Simulation summary

O vacancy near the interface in ZrO2/SiO2/Si(001), 0.1 Å into amorphous SiO2 from interface 3 (second SiO2/ZrO2 interface), site bonded to 3 Zr by HSE (remark: one site in one model; this method missed its lab check) → isotropic part of the 91Zr hyperfine tensor at the atom with the largest spin, charge state +1 -328.6 MHz
hexagonal Pd2Si (P-62m, hexagonal), structure type Fe2P, shear plane (0001), shear direction [-12-10], other σij = 0 by r²SCAN → min. optical phonon freq. (Γ point, 14% shear strain, imaginary if < 0) 1.02 THz